Crystal & Case & Theory & Remark & Distance of the departing oxygen atom from the attacked tungsten atom [Å] & Interatomic distance from the attacked W center to the Cl of the reacting molecule [Å] & Internuclear distance r from the transferred H to the Cl of the attacking molecule [Å] & d(O_leaving–H_transferred) [Å] \\
\hline
a-WO$_3$ & reaction W-O + HCl → W-Cl + H-O of one molecule with one W-O bond, at one 1.69 Å bond picked as typical, with the attacked W bonded to 5 O, and the leaving O to 1 W, in the product & r²SCAN+rVV10 & a learned potential made the glass; its cells are open ones, with large voids; the attacked bond doesn't fully break & 1.88 & 2.38 & 2.47 & 0.97 \\